crystal, space group, system, functional, remark, result
Nb5Si3, P63/mcm, "Pt substituting for Si, 16.7% Pt", SOGGA, -, average DOS within approximately ±0.4 eV of the Fermi level 0.681 states/eV per atom
cubic Ni3In, Pm-3m, "ruthenium atom occupying an indium lattice site, 12.5% Ru doping", DFT-PBEsol, -, average DOS within approximately ±0.4 eV of the Fermi level 1.185 states/eV per atom; spin polarisation near the Fermi level -2.11 %; largest single-site spin moment (m_max) 0.029 Bohr magnetons
monoclinic Sc8PdCu2, C2/m, "neutral vacant copper site, 33 atoms/cell", vdW-DF3-opt2, -, average DOS within approximately ±0.4 eV of the Fermi level 1.115 states/eV per atom
cubic Y2CoZn, Fm-3m, -, AM05, -, average DOS within approximately ±0.4 eV of the Fermi level 0.769 states/eV per atom
Ba3SrAs, R-3m, "La substituting for Ba, 1 in 21", DFT-PBEsol, -, average DOS within approximately ±0.4 eV of the Fermi level 1.274 states/eV per atom
orthorhombic Sr2Au5Al5, Pmmm, "silver atom occupying a gold lattice site (next to 6 Al), 1 in every 10 substituted", HSEsol, -, average DOS within approximately ±0.4 eV of the Fermi level 0.309 states/eV per atom
monoclinic CaRhZn, C2/m, "neutral vacant calcium site, 36 atoms/cell", DFT-r2SCAN, -, average DOS within approximately ±0.4 eV of the Fermi level 0.515 states/eV per atom
trigonal Pd2In3, P-3m1, -, DFT-r2SCAN, -, average DOS within approximately ±0.4 eV of the Fermi level 0.270 states/eV per atom
Sr3Zn3Al, P-1, "neutral Zn vacancy (next to 1 Al and 1 Zn), 28-atom cell", DFT-PBEsol, -, average DOS within approximately ±0.4 eV of the Fermi level 0.742 states/eV per atom
cubic InCr4NiSe8, F-43m, "neutral vacant chromium site, 28 atoms/cell", DFT-PBEsol, doubtful, average DOS within approximately ±0.4 eV of the Fermi level 0.453 states/eV per atom; spin polarisation near the Fermi level 57.13 %; total magnetization of the cell 16.18 Bohr magnetons; largest single-site spin moment (m_max) 2.814 Bohr magnetons
Mg3Sc4Rh, P4/mmm, -, DFT (LDA), -, average DOS within approximately ±0.4 eV of the Fermi level 0.976 states/eV per atom
trigonal Ru9Ir5, P3m1, -, DFT-r2SCAN, -, average DOS within approximately ±0.4 eV of the Fermi level 0.852 states/eV per atom